Computed values

PBE run on NiCuAl3 in P3m1 finished: bulk modulus = 119 GPa
PET-MAD-S 1.6 (machine-learned potential) run on Al3Ga3P2As3Sb in Cm finished: bulk modulus = 68 GPa
MACE-MPA-0 (machine-learned potential) run on AlTaO4 in C2/m finished: bulk modulus = 172 GPa
PET-OMat-S (machine-learned potential) run on PdPtTe2 in P2_1/m finished: bulk modulus = 46 GPa
PET-OMat-S (machine-learned potential) run on cubic BAs in F-43m finished: bulk modulus = 128 GPa; vs expt.: bulk modulus = 142 GPa (cubic, single crystal)
MACE-MPA-0 (machine-learned potential) run on Ni6CuIn5 in Pmm2 finished: bulk modulus = 93 GPa
MACE-MPA-0 (machine-learned potential) run on SrB4S7 in Pmn2_1 finished: bulk modulus = 67 GPa
GFN1-xTB (tight binding) run on ordered Ge0.7Sn0.3 in Imm2 finished: bulk modulus = 66 GPa